Simulation summary

Compound & Space group & System & Theory & Remark & Result \\
\hline
ordered Cd0.2Zn0.8Se & R3m, No. 160 & p-type conduction & HSE06 + spin-orbit coupling & - & maximum power factor divided by relaxation time at 900 K 18 ×10¹⁰ W/(m K² s) \\
ordered MoSe0.5S1.5 & P-6m2, No. 187 & p-type conduction & r²SCAN + spin-orbit coupling & The undoped crystal's own electrons and holes change the coefficient by 10 μV/K or more up to 10¹⁹ per cm³ at 900 K, and the second set's often at heavier doping and lower temperature too. Those values hang on the gap, and on giving electrons and holes the same relaxation time. r2SCAN usually makes a gap too narrow & maximum power factor divided by relaxation time at 300 K 5.4 ×10¹⁰ W/(m K² s); maximum power factor divided by relaxation time at 600 K 14 ×10¹⁰ W/(m K² s); maximum power factor divided by relaxation time at 900 K 25 ×10¹⁰ W/(m K² s) \\
Ba5Ti2N6 & P-1, No. 2 & p-type conduction & r²SCAN + spin-orbit coupling & - & maximum power factor divided by relaxation time at 600 K 13 ×10¹⁰ W/(m K² s); maximum power factor divided by relaxation time at 900 K 13 ×10¹⁰ W/(m K² s) \\
CuHg2GaTe4 & I-42m, No. 121 & p-type conduction & HSE06 + spin-orbit coupling & - & maximum S²σ/τ at 300 K for abs(S) ≥ 100 μV/K 4.6 ×10¹⁰ W/(m K² s) \\
sulvanite-type Cu3VTe4 & P-43m, No. 215 & p-type conduction & HSE06 + spin-orbit coupling & - & maximum S²σ/τ at 600 K for abs(S) ≥ 100 μV/K 20 ×10¹⁰ W/(m K² s) \\
WSeS & P-3m1 & holes & HSE06 + spin-orbit coupling & - & maximum power factor divided by relaxation time at 300 K 4.3 ×10¹⁰ W/(m K² s); maximum power factor divided by relaxation time at 600 K 9.5 ×10¹⁰ W/(m K² s); maximum power factor divided by relaxation time at 900 K 17 ×10¹⁰ W/(m K² s) \\
kalicinite (KHCO3) & - & p-type conduction & HSE06 + spin-orbit coupling & The holes are so heavy that they may hop rather than move in bands, which the calculation assumes & maximum power factor divided by relaxation time at 300 K 9.1 ×10¹⁰ W/(m K² s) \\
Hf(CN2)2 & Pbcn & electrons & r²SCAN + spin-orbit coupling & - & maximum power factor divided by relaxation time at 900 K 34 ×10¹⁰ W/(m K² s) \\
Sn2SiS4 & P21/c, No. 14 & p-type conduction & HSE06 + spin-orbit coupling & - & maximum power factor divided by relaxation time at 900 K 29 ×10¹⁰ W/(m K² s) \\
SrTa4O11 & P6322, No. 182 & n-type carriers & HSE06 + spin-orbit coupling & - & maximum power factor divided by relaxation time at 300 K 9.0 ×10¹⁰ W/(m K² s); maximum power factor divided by relaxation time at 600 K 13 ×10¹⁰ W/(m K² s); maximum power factor divided by relaxation time at 900 K 17 ×10¹⁰ W/(m K² s) \\
Ge4TeSe3 & Pmn21 & holes & HSE06 + spin-orbit coupling & - & maximum power factor divided by relaxation time at 900 K 110 ×10¹⁰ W/(m K² s) \\
Y2O2(O2) & C2/m & electrons & HSE06 + spin-orbit coupling & - & maximum power factor divided by relaxation time at 300 K 19 ×10¹⁰ W/(m K² s); maximum power factor divided by relaxation time at 600 K 46 ×10¹⁰ W/(m K² s); maximum power factor divided by relaxation time at 900 K 63 ×10¹⁰ W/(m K² s) \\
Na2PtF6 & P321, No. 150 & p-type conduction & HSE06 + spin-orbit coupling & The holes are so heavy that they may hop rather than move in bands, which the calculation assumes & maximum power factor divided by relaxation time at 300 K 0.16 ×10¹⁰ W/(m K² s); maximum power factor divided by relaxation time at 600 K 0.084 ×10¹⁰ W/(m K² s); maximum power factor divided by relaxation time at 900 K 0.059 ×10¹⁰ W/(m K² s) \\
Ba2Ge & Pnma, No. 62 & p-type conduction & r²SCAN + spin-orbit coupling & The undoped crystal's own electrons and holes change the coefficient by 10 μV/K or more up to 10¹⁸ per cm³ at 300 K, up to 10¹⁹ at 600 K and up to 10²⁰ at 900 K, and the second set's often at heavier doping and lower temperature too. Those values, of which some even have their sign reversed, hang on the gap, and on giving electrons and holes the same relaxation time. r2SCAN usually makes a gap too narrow. HSE06 gives these bands a gap of 0.33 eV & maximum power factor divided by relaxation time at 300 K 9.8 ×10¹⁰ W/(m K² s); maximum power factor divided by relaxation time at 600 K 23 ×10¹⁰ W/(m K² s); maximum power factor divided by relaxation time at 900 K 34 ×10¹⁰ W/(m K² s) \\
La2SnO2S3 & Pnma, No. 62 & p-type conduction & HSE06 + spin-orbit coupling & - & maximum power factor divided by relaxation time at 300 K 6.8 ×10¹⁰ W/(m K² s); maximum power factor divided by relaxation time at 600 K 17 ×10¹⁰ W/(m K² s); maximum power factor divided by relaxation time at 900 K 23 ×10¹⁰ W/(m K² s) \\
Sb4Se3 & R-3m & holes & HSE06 + spin-orbit coupling & - & maximum power factor divided by relaxation time at 300 K 2.9 ×10¹⁰ W/(m K² s); maximum power factor divided by relaxation time at 600 K 2.7 ×10¹⁰ W/(m K² s); maximum power factor divided by relaxation time at 900 K 0.45 ×10¹⁰ W/(m K² s) \\